Calculated properties

Q: What does r²SCAN give for Li solute in NbN [P-6m2, No. 187] (rich limits set by the pure elements or spontaneous vacancies, ignoring other compounds) (remark: this method missed its lab check)?
A: The equilibrium E_a for Nb-vacancy-assisted diffusion from the ground-state site, Nb-rich is 5.19 eV and the N-rich equilibrium activation enthalpy of diffusion via V_Nb, with its most stable site as the zero of energy is 2.53 eV.

Q: What does r²SCAN give for Cr solute in Nb2N [P-31m, No. 162] (rich limits set by the pure elements or spontaneous vacancies, ignoring other compounds) (remark: this method missed its lab check)?
A: The equilibrium E_a for Nb-vacancy-assisted diffusion from the ground-state site, Nb-rich is 5.48 eV and the N-rich equilibrium activation enthalpy of diffusion via V_Nb, with its most stable site as the zero of energy is 3.90 eV.